First-principles data

RPBE on rescaled r2SCAN geometries run on Ir (Fm3̄m, no. 225), decohesion at a (111) layer of rhenium atoms substituting for iridium, Γ_Re = 3.91 nm⁻² (1 per 4 primitive 2D cells), cell charge q = 0, cleaved between atomic planes spaced by 2.22 Å (remark: not checked against measurements) finished: Griffith work of fracture after relaxation (both fracture surfaces together) = 4.42 J m-2
r2SCAN+rVV10 on r2SCAN geometries run on BN (F4̄3m, no. 216), mode I cleavage on (100), split across an interplanar gap of 0.90 Å, exposing boron on one face and nitrogen on the opposite face (remark: not checked against measurements; may depend on the slab's thickness) finished: ideal work of separation to form two surfaces relaxed with (1×1) periodicity = 18.78 J m-2, rigid decohesion energy (sum over both surfaces, no relaxation) = 19.49 J m-2
DFT-r2SCAN run on Ru (P6₃/mmc, no. 194), decohesion at a (0001) layer of gallium atoms substituting for ruthenium, Γ_Ga = 3.95 nm⁻² (1 per 4 primitive 2D cells), cell charge q = 0, cleaved between atomic planes spaced by 2.13 Å (remark: not checked against measurements; r2SCAN probably overstates the clean faces' magnetism) finished: Griffith work of fracture after relaxation (both fracture surfaces together) = 4.89 J m-2
r2SCAN+rVV10 on rescaled PBEsol geometries run on Co (P63/mmc), cleavage through a sheet of Pt on Co sites in the (0001) plane, 4.78 Pt per nm² or 1 per 4 primitive cells of the plane, neutral cell, cut between atomic planes 1.98 Å apart (remark: not checked against measurements) finished: Griffith work of fracture after relaxation (both fracture surfaces together) = 4.65 J m-2
PBEsol on rescaled r2SCAN geometries run on NbAl₃ (I4/mmm, no. 139), mode I cleavage on (101), D0₂₂ structure, separated between atomic planes 0.87 Å apart, Al outermost on both halves (remark: not checked against measurements; may be of another magnetic state) finished: ideal work of separation to form two surfaces relaxed with (1×1) periodicity = 4.66 J m-2, rigid decohesion energy (sum over both surfaces, no relaxation) = 4.77 J m-2, peak cohesive stress in unrelaxed cleavage, approximated by the stress at r2SCAN's peak-stress opening = 27.2 GPa
RPBE on rescaled r2SCAN geometries run on Bi (R3̄m, no. 166), mode I cleavage on (112̄0), A7 structure, cut along a stepped path in a 7.85 Å by 8.69 Å in-plane supercell, 108° between the cell vectors (remark: not checked against measurements; may depend on the slab's thickness) finished: ideal work of separation to form two relaxed surfaces in the most favorable configuration found with r2SCAN = 0.504 J m-2